Relaxed structures from a DFT study of Ar at the Σ13 (320)[001] symmetric tilt grain boundary in fcc Cu

They can include metastable forms and reference structures, such as a clean host or a free molecule. Learned potentials proposed many of the starting structures, and made any amorphous part.

A periodic cell (ArCu149), relaxed in r2SCAN with the first 24 atoms held:
150
Lattice="5.3635 6.4461 0 -5.3635 6.4461 0 0 0 25.2424" pbc="T T T"
Cu -1.787 2.502 0
Cu 1.788 2.502 0
Cu -3.575 6.273 0
Cu 0 6.273 0
Cu 3.576 6.273 0
Cu 0 8.948 0
Cu -1.787 4.928 1.133
Cu 1.788 4.928 1.133
Cu 0 11.374 1.133
Cu 0 1.008 1.271
Cu -1.787 7.453 1.271
Cu 1.788 7.454 1.271
Cu 0 3.432 1.736
Cu -1.787 9.878 1.736
Cu 1.788 9.878 1.736
Cu 0 3.432 23.506
Cu -1.787 9.878 23.506
Cu 1.788 9.878 23.506
Cu 0 1.008 23.971
Cu -1.787 7.453 23.971
Cu 1.788 7.454 23.971
Cu -1.787 4.928 24.109
Cu 1.788 4.928 24.109
Cu 0 11.374 24.109
Cu -3.573 5.941 2.434
Cu 0.001 5.942 2.434
Cu 3.573 5.94 2.434
Cu -3.576 8.434 2.693
Cu 0 8.434 2.697
Cu 3.576 8.434 2.694
Cu -1.784 4.401 3.413
Cu 1.785 4.401 3.414
Cu 0 10.846 3.41
Cu 0.001 0.475 3.78
Cu -1.787 6.926 3.789
Cu 1.787 6.925 3.79
Cu 0 2.92 4.248
Cu -1.794 9.367 4.245
Cu 1.793 9.367 4.245
Cu -3.57 5.396 4.841
Cu 0.002 5.404 4.843
Cu 3.571 5.397 4.842
Cu -3.58 7.882 5.216
Cu -0.001 7.889 5.224
Cu 3.58 7.882 5.217
Cu -1.778 3.894 5.803
Cu 1.78 3.894 5.803
Cu 0 10.334 5.784
Cu 0 12.81 6.248
Cu -1.786 6.38 6.266
Cu 1.788 6.38 6.266
Cu 0 2.394 6.702
Cu 1.801 8.85 6.694
Cu -1.803 8.851 6.695
Cu -3.564 4.863 7.279
Cu 0.001 4.88 7.29
Cu 3.565 4.862 7.28
Cu -3.595 7.332 7.685
Cu 3.594 7.332 7.686
Cu 0 7.36 7.696
Cu -1.743 3.368 8.227
Cu 1.744 3.368 8.229
Cu 0 9.847 8.184
Cu -1.787 5.834 8.741
Cu 1.787 5.834 8.742
Cu 0 12.259 8.747
Cu 0 1.865 9.144
Cu -1.839 8.337 9.091
Cu 1.839 8.336 9.091
Cu -3.496 4.315 9.73
Cu 3.496 4.314 9.733
Cu 0 4.35 9.805
Cu -3.569 6.81 10.147
Cu 0 6.783 10.133
Cu 3.569 6.808 10.147
Cu 0.001 9.153 10.457
Cu -1.725 2.888 10.728
Cu 1.724 2.889 10.735
Cu -1.765 5.371 11.311
Cu 1.763 5.368 11.312
Cu -0.002 1.382 11.475
Cu -1.797 7.914 11.453
Cu 1.799 7.911 11.454
Ar 0.013 11.068 11.935
Cu -0.008 3.897 12.628
Cu 0 6.636 12.611
Cu -2.928 3.668 12.68
Cu 2.947 3.678 12.678
Cu -3.507 6.685 12.672
Cu 3.508 6.67 12.672
Cu -0.004 1.509 13.761
Cu -1.757 8.004 13.78
Cu 1.761 7.999 13.781
Cu -1.736 5.444 13.937
Cu 1.732 5.44 13.936
Cu 0 12.005 14.214
Cu -1.717 2.964 14.578
Cu 1.716 2.964 14.567
Cu 0.003 9.453 14.58
Cu -3.539 6.931 15.128
Cu 0.001 6.935 15.101
Cu 3.539 6.928 15.129
Cu -3.528 4.433 15.41
Cu 3.528 4.43 15.405
Cu 0 4.453 15.452
Cu 0 1.974 16.129
Cu -1.789 8.45 16.121
Cu 1.79 8.45 16.122
Cu -1.771 5.927 16.499
Cu 1.771 5.926 16.497
Cu 0.001 12.378 16.569
Cu -1.776 3.468 17.009
Cu 1.776 3.467 17.005
Cu 0 9.935 16.99
Cu -3.565 7.433 17.566
Cu 0 7.442 17.551
Cu 3.566 7.433 17.565
Cu -3.557 4.942 17.946
Cu 3.557 4.942 17.944
Cu 0 4.945 17.956
Cu 0.001 2.471 18.541
Cu -1.784 8.928 18.532
Cu 1.785 8.929 18.533
Cu -1.781 6.442 18.983
Cu 1.782 6.442 18.982
Cu 0 12.889 18.991
Cu -1.784 3.949 19.439
Cu 1.785 3.949 19.437
Cu 0 10.404 19.427
Cu -3.57 7.94 20.027
Cu 0.001 7.941 20.022
Cu 3.572 7.94 20.025
Cu -3.572 5.445 20.396
Cu 0 5.445 20.402
Cu 3.573 5.446 20.396
Cu 0.001 2.96 20.996
Cu -1.786 9.408 20.991
Cu 1.787 9.407 20.991
Cu 0 0.513 21.455
Cu -1.786 6.959 21.458
Cu 1.786 6.958 21.457
Cu -1.789 4.428 21.826
Cu 1.789 4.429 21.825
Cu 0.001 10.876 21.822
Cu -3.574 8.453 22.55
Cu 0.001 8.453 22.549
Cu 3.575 8.453 22.547
Cu -3.576 5.955 22.808
Cu 0.001 5.955 22.81
Cu 3.576 5.955 22.808

A periodic cell (ArCu149), relaxed in r2SCAN with the first 24 atoms held:
150
Lattice="5.3635 6.4461 0 -5.3635 6.4461 0 0 0 25.2424" pbc="T T T"
Cu -1.787 2.502 0
Cu 1.788 2.502 0
Cu -3.575 6.273 0
Cu 0 6.273 0
Cu 3.576 6.273 0
Cu 0 8.948 0
Cu -1.787 4.928 1.133
Cu 1.788 4.928 1.133
Cu 0 11.374 1.133
Cu 0 1.008 1.271
Cu -1.787 7.453 1.271
Cu 1.788 7.454 1.271
Cu 0 3.432 1.736
Cu -1.787 9.878 1.736
Cu 1.788 9.878 1.736
Cu 0 3.432 23.506
Cu -1.787 9.878 23.506
Cu 1.788 9.878 23.506
Cu 0 1.008 23.971
Cu -1.787 7.453 23.971
Cu 1.788 7.454 23.971
Cu -1.787 4.928 24.109
Cu 1.788 4.928 24.109
Cu 0 11.374 24.109
Cu -3.575 5.956 2.439
Cu 0 5.955 2.44
Cu 3.575 5.956 2.44
Cu -3.575 8.452 2.705
Cu -0.001 8.452 2.705
Cu 3.577 8.451 2.707
Cu -1.786 4.43 3.424
Cu 1.788 4.429 3.426
Cu -0.002 10.876 3.423
Cu -0.001 0.511 3.802
Cu -1.787 6.957 3.802
Cu 1.787 6.959 3.8
Cu 0.002 2.959 4.264
Cu -1.79 9.405 4.264
Cu 1.787 9.406 4.258
Cu -3.576 5.446 4.855
Cu 0.004 5.447 4.859
Cu 3.572 5.446 4.859
Cu -3.576 7.935 5.241
Cu -0.004 7.938 5.245
Cu 3.579 7.938 5.245
Cu -1.779 3.951 5.816
Cu 1.788 3.95 5.828
Cu -0.009 10.398 5.816
Cu -1.785 6.436 6.288
Cu 1.787 6.446 6.283
Cu -0.005 12.881 6.288
Cu 0.008 2.476 6.735
Cu -1.798 8.922 6.733
Cu 1.788 8.929 6.71
Cu -3.577 4.941 7.297
Cu 0.012 4.945 7.315
Cu 3.563 4.945 7.315
Cu -3.577 7.418 7.714
Cu -0.007 7.437 7.724
Cu 3.581 7.436 7.723
Cu -1.775 3.476 8.249
Cu -0.013 9.922 8.247
Cu 1.786 3.467 8.297
Cu -1.782 5.917 8.775
Cu 1.787 5.95 8.776
Cu -0.007 12.361 8.776
Cu 1.788 8.444 9.113
Cu 0.027 1.984 9.157
Cu -1.817 8.431 9.155
Cu -3.575 4.46 9.78
Cu 0.075 4.478 9.842
Cu 3.498 4.48 9.841
Cu -3.577 6.92 10.169
Cu 0.009 6.91 10.166
Cu 3.565 6.911 10.167
Cu -1.629 3.071 10.635
Cu -0.162 9.518 10.632
Cu 1.788 2.949 10.893
Cu -1.834 5.415 11.336
Cu 0.046 11.86 11.335
Cu 1.787 5.374 11.362
Cu -0.048 1.477 11.489
Cu -1.742 7.923 11.487
Ar 1.784 8.57 11.872
Cu -0.078 3.84 12.632
Cu -1.71 10.287 12.629
Cu -0.042 6.401 12.654
Cu 3.618 6.399 12.656
Cu -3.576 6.771 12.652
Cu -3.574 4.353 12.874
Cu -0.094 1.495 13.769
Cu -1.694 7.942 13.768
Cu 1.787 5.224 13.88
Cu 1.789 7.614 13.946
Cu -1.779 5.42 14.006
Cu -0.009 11.863 14.005
Cu 1.788 2.869 14.366
Cu -1.864 2.957 14.481
Cu 0.079 9.402 14.482
Cu -0.048 6.832 15.148
Cu -3.575 6.903 15.103
Cu 3.624 6.831 15.15
Cu 0.001 4.337 15.376
Cu 3.574 4.336 15.372
Cu -3.575 4.415 15.464
Cu -0.003 1.94 16.099
Cu -1.785 8.385 16.099
Cu 1.789 8.405 16.137
Cu 1.788 5.865 16.448
Cu -1.803 5.872 16.52
Cu 0.016 12.318 16.52
Cu 1.788 3.413 16.922
Cu -1.78 3.421 16.979
Cu -0.007 9.867 16.979
Cu -3.575 7.388 17.549
Cu -0.001 7.391 17.558
Cu 3.577 7.39 17.559
Cu 0.012 4.899 17.907
Cu 3.564 4.899 17.905
Cu -3.576 4.893 17.955
Cu 0.007 2.441 18.512
Cu -1.794 8.887 18.511
Cu 1.788 8.89 18.535
Cu -1.786 6.405 18.981
Cu 1.788 6.405 18.953
Cu 0 12.851 18.98
Cu -1.776 3.921 19.421
Cu 1.788 3.918 19.404
Cu -0.012 10.367 19.421
Cu -3.575 7.911 20.015
Cu -0.002 7.914 20.017
Cu 3.58 7.914 20.017
Cu -3.576 5.417 20.393
Cu 0.007 5.42 20.378
Cu 3.568 5.42 20.377
Cu 0.005 2.939 20.98
Cu -1.792 9.385 20.979
Cu 1.788 9.391 20.984
Cu 1.788 6.942 21.442
Cu 0 0.494 21.452
Cu -1.788 6.94 21.452
Cu -1.782 4.415 21.819
Cu 1.788 4.414 21.815
Cu -0.007 10.861 21.819
Cu -3.575 8.443 22.543
Cu 0 8.444 22.542
Cu 3.575 8.444 22.542
Cu -3.576 5.944 22.805
Cu 0.002 5.947 22.8
Cu 3.573 5.947 22.8

A slab (ArCu150), relaxed in r2SCAN with the first 24 atoms held:
151
Lattice="5.3635 6.4461 0 -5.3635 6.4461 0 0 0 37.28" pbc="T T F"
Cu 0.001 3.443 16.398
Cu -1.787 9.889 16.398
Cu 1.788 9.889 16.398
Cu 0.001 1.024 16.873
Cu -1.787 7.47 16.873
Cu 1.788 7.47 16.873
Cu -1.787 4.942 17.011
Cu 1.788 4.942 17.011
Cu 0.001 11.388 17.011
Cu -1.787 2.52 18.138
Cu 1.788 2.519 18.138
Cu -3.575 6.287 18.144
Cu 0.001 6.287 18.144
Cu 3.576 6.287 18.144
Cu 0.001 8.966 18.138
Cu -1.787 4.937 19.281
Cu 1.788 4.937 19.281
Cu 0.001 11.383 19.281
Cu 0.001 1.023 19.424
Cu -1.787 7.469 19.424
Cu 1.788 7.469 19.424
Cu 0.001 3.444 19.907
Cu -1.787 9.89 19.907
Cu 1.788 9.89 19.907
Ar 2.051 4.794 3.671
Cu 0.003 1.496 6.51
Cu -1.786 7.943 6.509
Cu 1.79 7.948 6.51
Cu -1.785 5.475 6.939
Cu 1.79 5.476 6.936
Cu 0.001 11.921 6.939
Cu -1.784 2.987 7.359
Cu 1.79 2.985 7.362
Cu 0 9.434 7.359
Cu -3.573 6.944 7.829
Cu 0.002 6.945 7.828
Cu 3.577 6.946 7.829
Cu -3.573 4.456 8.281
Cu 0.003 4.457 8.282
Cu 3.577 4.457 8.282
Cu 0.002 2.006 8.866
Cu -1.785 8.452 8.866
Cu 1.79 8.453 8.866
Cu -1.786 5.962 9.347
Cu 1.79 5.962 9.344
Cu 0.002 12.408 9.347
Cu -1.786 3.485 9.824
Cu 1.789 3.486 9.825
Cu 0.002 9.932 9.824
Cu -3.574 7.45 10.346
Cu 0.001 7.45 10.346
Cu 3.577 7.45 10.347
Cu -3.574 4.963 10.797
Cu 0.001 4.963 10.797
Cu 3.577 4.964 10.798
Cu 0.001 2.487 11.333
Cu -1.787 8.933 11.333
Cu 1.789 8.933 11.333
Cu 0.001 0.013 11.824
Cu -1.787 6.459 11.824
Cu 1.789 6.459 11.822
Cu -1.787 3.963 12.284
Cu 1.789 3.963 12.284
Cu 0.001 10.409 12.284
Cu -3.575 7.951 12.85
Cu 0.001 7.951 12.85
Cu 3.577 7.951 12.85
Cu -3.574 5.461 13.259
Cu 0.001 5.461 13.259
Cu 3.577 5.461 13.259
Cu 0.001 2.972 13.834
Cu -1.787 9.418 13.834
Cu 1.789 9.418 13.834
Cu 0.001 0.527 14.32
Cu -1.787 6.973 14.32
Cu 1.789 6.973 14.319
Cu -1.787 4.44 14.703
Cu 1.789 4.441 14.703
Cu 0.001 10.887 14.703
Cu -3.575 8.464 15.41
Cu 0.001 8.464 15.41
Cu 3.576 8.464 15.411
Cu -3.575 5.968 15.691
Cu 0.001 5.968 15.691
Cu 3.576 5.968 15.692
Cu -3.575 5.968 20.596
Cu 0 5.968 20.596
Cu 3.576 5.968 20.596
Cu -3.575 8.463 20.883
Cu 0 8.463 20.883
Cu 3.576 8.463 20.883
Cu -1.787 4.442 21.593
Cu 1.789 4.442 21.593
Cu 0.001 10.888 21.593
Cu 0.001 0.527 21.972
Cu -1.787 6.973 21.972
Cu 1.789 6.973 21.972
Cu 0.001 2.973 22.46
Cu -1.787 9.419 22.46
Cu 1.789 9.419 22.46
Cu -3.574 5.463 23.027
Cu 0.001 5.463 23.027
Cu 3.577 5.463 23.027
Cu -3.574 7.952 23.443
Cu 0.002 7.952 23.443
Cu 3.577 7.952 23.443
Cu -1.786 3.965 24.016
Cu 1.789 3.965 24.016
Cu 0.001 10.411 24.016
Cu 0.001 0.014 24.469
Cu -1.787 6.46 24.469
Cu 1.789 6.461 24.469
Cu 0.001 2.487 24.959
Cu -1.787 8.933 24.959
Cu 1.789 8.933 24.959
Cu -3.574 4.965 25.486
Cu 0.001 4.965 25.486
Cu 3.577 4.965 25.486
Cu -3.574 7.454 25.945
Cu 0.001 7.454 25.945
Cu 3.577 7.454 25.945
Cu -1.786 3.477 26.482
Cu 1.789 3.478 26.482
Cu 0.001 9.924 26.482
Cu -1.786 5.962 26.953
Cu 1.79 5.962 26.953
Cu 0.002 12.409 26.953
Cu 0.002 2.004 27.442
Cu -1.786 8.45 27.442
Cu 1.79 8.45 27.442
Cu -3.574 4.474 27.949
Cu 0.002 4.474 27.949
Cu 3.578 4.474 27.949
Cu -3.574 6.972 28.416
Cu 0.002 6.972 28.416
Cu 3.578 6.972 28.416
Cu -1.785 2.975 28.999
Cu 1.79 2.975 28.999
Cu 0.003 9.421 28.999
Cu -1.785 5.461 29.464
Cu 1.79 5.461 29.464
Cu 0.002 11.907 29.464
Cu 0.002 1.508 29.916
Cu -1.785 7.954 29.916
Cu 1.79 7.954 29.916
Cu 0.003 3.99 30.352
Cu -1.785 10.437 30.352
Cu 1.79 10.437 30.352
Cu -3.573 6.469 30.772
Cu 0.002 6.469 30.772
Cu 3.578 6.469 30.772

A slab (ArCu150), relaxed in r2SCAN with the first 24 atoms held:
151
Lattice="5.3635 6.4461 0 -5.3635 6.4461 0 0 0 37.28" pbc="T T F"
Cu 0.001 3.443 16.398
Cu -1.787 9.889 16.398
Cu 1.788 9.889 16.398
Cu 0.001 1.024 16.873
Cu -1.787 7.47 16.873
Cu 1.788 7.47 16.873
Cu -1.787 4.942 17.011
Cu 1.788 4.942 17.011
Cu 0.001 11.388 17.011
Cu -1.787 2.52 18.138
Cu 1.788 2.519 18.138
Cu -3.575 6.287 18.144
Cu 0.001 6.287 18.144
Cu 3.576 6.287 18.144
Cu 0.001 8.966 18.138
Cu -1.787 4.937 19.281
Cu 1.788 4.937 19.281
Cu 0.001 11.383 19.281
Cu 0.001 1.023 19.424
Cu -1.787 7.469 19.424
Cu 1.788 7.469 19.424
Cu 0.001 3.444 19.907
Cu -1.787 9.89 19.907
Cu 1.788 9.89 19.907
Ar 2.14 4.728 3.68
Cu 0.002 1.496 6.51
Cu -1.786 7.943 6.509
Cu 1.79 7.948 6.51
Cu -1.785 5.475 6.939
Cu 1.789 5.477 6.936
Cu 0.001 11.922 6.939
Cu -1.784 2.987 7.359
Cu 1.79 2.985 7.362
Cu 0 9.434 7.359
Cu -3.573 6.944 7.828
Cu 0.002 6.946 7.828
Cu 3.577 6.946 7.829
Cu -3.574 4.456 8.281
Cu 0.003 4.457 8.282
Cu 3.577 4.457 8.282
Cu 0.002 2.006 8.866
Cu -1.786 8.453 8.866
Cu 1.79 8.453 8.866
Cu -1.786 5.962 9.347
Cu 1.79 5.962 9.344
Cu 0.002 12.408 9.347
Cu -1.786 3.486 9.824
Cu 1.789 3.486 9.825
Cu 0.001 9.932 9.824
Cu -3.574 7.45 10.346
Cu 0.001 7.45 10.346
Cu 3.577 7.45 10.347
Cu -3.574 4.964 10.797
Cu 0.001 4.964 10.797
Cu 3.577 4.964 10.798
Cu 0.001 2.488 11.333
Cu -1.787 8.934 11.333
Cu 1.789 8.934 11.333
Cu 0.001 0.013 11.824
Cu -1.787 6.46 11.824
Cu 1.789 6.459 11.822
Cu -1.787 3.964 12.284
Cu 1.789 3.964 12.284
Cu 0.001 10.41 12.284
Cu -3.575 7.951 12.85
Cu 0.001 7.951 12.85
Cu 3.577 7.951 12.85
Cu -3.575 5.461 13.259
Cu 0.001 5.461 13.259
Cu 3.577 5.461 13.259
Cu 0.001 2.972 13.834
Cu -1.787 9.418 13.834
Cu 1.789 9.418 13.834
Cu 0.001 0.527 14.32
Cu -1.787 6.973 14.32
Cu 1.789 6.973 14.319
Cu -1.787 4.441 14.703
Cu 1.789 4.441 14.703
Cu 0.001 10.887 14.703
Cu -3.575 8.464 15.41
Cu 0.001 8.464 15.41
Cu 3.576 8.464 15.411
Cu -3.575 5.968 15.691
Cu 0.001 5.968 15.691
Cu 3.576 5.968 15.692
Cu -3.575 5.968 20.596
Cu 0 5.968 20.596
Cu 3.576 5.968 20.596
Cu -3.575 8.463 20.883
Cu 0 8.463 20.883
Cu 3.576 8.463 20.883
Cu -1.787 4.442 21.593
Cu 1.789 4.442 21.593
Cu 0.001 10.888 21.593
Cu 0.001 0.527 21.972
Cu -1.787 6.973 21.972
Cu 1.789 6.973 21.972
Cu 0.001 2.972 22.46
Cu -1.787 9.418 22.46
Cu 1.789 9.418 22.46
Cu -3.574 5.462 23.027
Cu 0.001 5.462 23.027
Cu 3.577 5.462 23.027
Cu -3.574 7.951 23.443
Cu 0.002 7.951 23.443
Cu 3.577 7.951 23.443
Cu -1.786 3.964 24.016
Cu 1.789 3.964 24.016
Cu 0.001 10.41 24.016
Cu 0.001 0.013 24.469
Cu -1.787 6.459 24.469
Cu 1.789 6.459 24.469
Cu 0.001 2.486 24.959
Cu -1.787 8.932 24.959
Cu 1.789 8.932 24.959
Cu -3.574 4.964 25.486
Cu 0.001 4.964 25.486
Cu 3.577 4.964 25.486
Cu -3.574 7.452 25.945
Cu 0.001 7.452 25.945
Cu 3.577 7.452 25.945
Cu -1.786 3.476 26.482
Cu 1.789 3.476 26.482
Cu 0.001 9.922 26.482
Cu -1.786 5.961 26.953
Cu 1.789 5.961 26.953
Cu 0.002 12.407 26.953
Cu 0.002 2.002 27.442
Cu -1.786 8.448 27.442
Cu 1.79 8.448 27.442
Cu -3.574 4.473 27.949
Cu 0.002 4.473 27.949
Cu 3.578 4.473 27.949
Cu -3.574 6.97 28.416
Cu 0.002 6.97 28.416
Cu 3.578 6.97 28.416
Cu -1.785 2.973 28.999
Cu 1.79 2.973 28.999
Cu 0.003 9.419 28.999
Cu -1.785 5.459 29.464
Cu 1.79 5.459 29.463
Cu 0.002 11.905 29.464
Cu 0.002 1.506 29.916
Cu -1.785 7.952 29.915
Cu 1.79 7.952 29.915
Cu 0.003 3.988 30.352
Cu -1.785 10.435 30.352
Cu 1.791 10.435 30.352
Cu -3.573 6.467 30.772
Cu 0.002 6.468 30.772
Cu 3.578 6.468 30.772

A slab (ArCu150), relaxed in r2SCAN with the first 24 atoms held:
151
Lattice="5.3635 6.4461 0 -5.3635 6.4461 0 0 0 37.28" pbc="T T F"
Cu 0.001 3.443 16.398
Cu -1.787 9.889 16.398
Cu 1.788 9.889 16.398
Cu 0.001 1.024 16.873
Cu -1.787 7.47 16.873
Cu 1.788 7.47 16.873
Cu -1.787 4.942 17.011
Cu 1.788 4.942 17.011
Cu 0.001 11.388 17.011
Cu -1.787 2.52 18.138
Cu 1.788 2.519 18.138
Cu -3.575 6.287 18.144
Cu 0.001 6.287 18.144
Cu 3.576 6.287 18.144
Cu 0.001 8.966 18.138
Cu -1.787 4.937 19.281
Cu 1.788 4.937 19.281
Cu 0.001 11.383 19.281
Cu 0.001 1.023 19.424
Cu -1.787 7.469 19.424
Cu 1.788 7.469 19.424
Cu 0.001 3.444 19.907
Cu -1.787 9.89 19.907
Cu 1.788 9.89 19.907
Ar -1.847 8.36 3.421
Cu 0.001 1.496 6.511
Cu -1.786 7.946 6.502
Cu 1.791 7.942 6.511
Cu -1.786 5.475 6.941
Cu 1.788 5.475 6.939
Cu 0.002 11.921 6.939
Cu -1.786 2.986 7.359
Cu 1.787 2.987 7.361
Cu 0.004 9.433 7.36
Cu -3.573 6.945 7.828
Cu 0 6.945 7.828
Cu 3.577 6.943 7.829
Cu -3.574 4.457 8.282
Cu 0.001 4.457 8.282
Cu 3.577 4.455 8.28
Cu 0.001 2.006 8.867
Cu -1.786 8.452 8.86
Cu 1.79 8.452 8.867
Cu -1.786 5.962 9.347
Cu 1.789 5.962 9.347
Cu 0.002 12.408 9.347
Cu -1.787 3.485 9.825
Cu 1.789 3.485 9.825
Cu 0.001 9.931 9.824
Cu -3.575 7.45 10.347
Cu 0.001 7.45 10.347
Cu 3.576 7.449 10.347
Cu -3.575 4.963 10.797
Cu 0.001 4.963 10.797
Cu 3.577 4.963 10.797
Cu 0.001 2.487 11.333
Cu -1.787 8.933 11.331
Cu 1.788 8.933 11.333
Cu 0.001 0.013 11.824
Cu -1.787 6.459 11.823
Cu 1.788 6.459 11.824
Cu -1.787 3.963 12.284
Cu 1.789 3.963 12.284
Cu 0 10.409 12.284
Cu -3.575 7.951 12.85
Cu 0.001 7.951 12.85
Cu 3.576 7.951 12.85
Cu -3.575 5.461 13.259
Cu 0.001 5.461 13.259
Cu 3.577 5.461 13.259
Cu 0.001 2.972 13.834
Cu -1.787 9.418 13.832
Cu 1.789 9.418 13.834
Cu 0.001 0.527 14.32
Cu -1.787 6.973 14.319
Cu 1.788 6.973 14.32
Cu -1.787 4.44 14.703
Cu 1.789 4.44 14.703
Cu 0.001 10.886 14.703
Cu -3.575 8.464 15.411
Cu 0 8.464 15.411
Cu 3.576 8.463 15.411
Cu -3.575 5.968 15.691
Cu 0 5.968 15.691
Cu 3.576 5.968 15.691
Cu -3.575 5.968 20.596
Cu 0.001 5.968 20.596
Cu 3.576 5.968 20.595
Cu -3.575 8.463 20.883
Cu 0.001 8.463 20.883
Cu 3.576 8.463 20.883
Cu -1.787 4.442 21.593
Cu 1.789 4.442 21.593
Cu 0.001 10.888 21.593
Cu 0.001 0.527 21.972
Cu -1.787 6.973 21.972
Cu 1.789 6.973 21.972
Cu 0.001 2.973 22.46
Cu -1.787 9.419 22.46
Cu 1.789 9.419 22.46
Cu -3.574 5.463 23.027
Cu 0.002 5.463 23.027
Cu 3.577 5.463 23.027
Cu -3.574 7.952 23.443
Cu 0.002 7.952 23.443
Cu 3.577 7.952 23.443
Cu -1.786 3.965 24.016
Cu 1.789 3.965 24.016
Cu 0.001 10.411 24.016
Cu 0.001 0.014 24.469
Cu -1.787 6.46 24.469
Cu 1.789 6.46 24.469
Cu 0.001 2.487 24.959
Cu -1.787 8.933 24.96
Cu 1.789 8.933 24.959
Cu -3.574 4.965 25.486
Cu 0.001 4.965 25.486
Cu 3.577 4.965 25.486
Cu -3.574 7.453 25.945
Cu 0.001 7.453 25.945
Cu 3.577 7.453 25.945
Cu -1.786 3.477 26.482
Cu 1.789 3.477 26.482
Cu 0.002 9.923 26.482
Cu -1.786 5.962 26.953
Cu 1.79 5.962 26.953
Cu 0.002 12.408 26.953
Cu 0.002 2.003 27.442
Cu -1.786 8.45 27.442
Cu 1.79 8.45 27.442
Cu -3.573 4.474 27.95
Cu 0.002 4.474 27.95
Cu 3.578 4.474 27.95
Cu -3.573 6.971 28.416
Cu 0.002 6.971 28.416
Cu 3.578 6.971 28.416
Cu -1.785 2.974 28.999
Cu 1.791 2.974 28.999
Cu 0.003 9.421 28.999
Cu -1.785 5.46 29.464
Cu 1.79 5.46 29.464
Cu 0.003 11.906 29.464
Cu 0.003 1.508 29.916
Cu -1.785 7.954 29.916
Cu 1.79 7.954 29.916
Cu 0.003 3.99 30.352
Cu -1.785 10.436 30.352
Cu 1.791 10.436 30.352
Cu -3.573 6.469 30.772
Cu 0.003 6.469 30.772
Cu 3.578 6.469 30.772
